Mg1 O2 Zn1 in Pmc2₁, chromium substitutional on magnesium, alloy with ordered site occupancies by r²SCAN -> Q_Bader(Cr), q = +3 2.11 e, Q_Bader(Cr), q = +2 2.00 e, Q_Bader(Cr), q = +1 1.79 e, Q_Bader(Cr), q = 0 1.42 e